1. As(C₃H₃O₄)₂(OH)₄⁻ (aq), octahedral, singlet, ligand bound by 2 carboxyl O, protonated at carboxyl O ×2; ligand, in any protonation state: malonate: ωB97M-V/SMD//B3LYP-D4 with no outer waters As–O(carboxyl) Wiberg bond index 0.40, lowest As–OH Wiberg bond index 0.67, maximum arsenic–hydroxide bond order (Wiberg) 0.71